At the PBE+D3(BJ) level, TaVSe5 in Pm shows a shortest V–neighbor distance in the first coordination shell of 2.210 Å and a longest center-to-vertex distance in the V coordination polyhedron of 2.346 Å. According to GGA-PBE, TiVO4 in Pc has a shortest V–neighbor distance in the first coordination shell of 1.844 Å and a longest center-to-vertex distance in the V coordination polyhedron of 2.040 Å. At the GGA-PBEsol level, MgBiVO5 in P21/c shows a shortest V–neighbor distance in the first coordination shell of 1.692 Å and a longest center-to-vertex distance in the V coordination polyhedron of 1.734 Å. At the r²SCAN level, beta-Zn2V2O7 shows a shortest V–neighbor distance in the first coordination shell of 1.699 Å and a longest center-to-vertex distance in the V coordination polyhedron of 1.755 Å. According to PBE+D3(BJ), HfZrV2S8 in P2/m has a shortest V–neighbor distance in the first coordination shell of 2.389 Å and a longest center-to-vertex distance in the V coordination polyhedron of 2.400 Å. According to GGA-PBE, NbWV2O8 in P2/m has a shortest V–neighbor distance in the first coordination shell of 1.959 Å and a longest center-to-vertex distance in the V coordination polyhedron of 2.023 Å. According to GGA-PBE, Ti2NbVO8 in C2/m has a shortest V–neighbor distance in the first coordination shell of 1.997 Å and a longest center-to-vertex distance in the V coordination polyhedron of 2.006 Å. According to r²SCAN, Ta3VO10 in Pm has a shortest V–neighbor distance in the first coordination shell of 1.604 Å and a longest center-to-vertex distance in the V coordination polyhedron of 1.749 Å. At the r²SCAN level, TaVO5 in P21/m shows a shortest V–neighbor distance in the first coordination shell of 1.600 Å and a longest center-to-vertex distance in the V coordination polyhedron of 1.991 Å. According to r²SCAN, Hf2V2CN3 in C2/m has a shortest V–neighbor distance in the first coordination shell of 2.006 Å and a longest center-to-vertex distance in the V coordination polyhedron of 2.339 Å. At the GGA-PBEsol level, ScVAlAs in Pm shows a shortest V–neighbor distance in the first coordination shell of 2.624 Å and a longest center-to-vertex distance in the V coordination polyhedron of 2.906 Å.